Simulation summary

Q: What does r²SCAN on HSE06 geometries give for a substitutional Ti impurity at the Hf site in hafnium(IV) oxide (Pca21) (charge -1, spin 1/2, about C1 symmetry, nucleus: O with 1 Ti at 2.12 Å and 3 Hf at 2.12 to 2.22 Å, 2.12 Å from the atom with the most spin) (remark: the electron may be partly the host's own; in a test radical the isotropic part was over 25% off the all-electron value)?
A: The a_iso(¹⁷O) is 0.96 MHz and the A_dip(¹⁷O) (A∥ = A_iso + 2A_dip) is -1.41 MHz.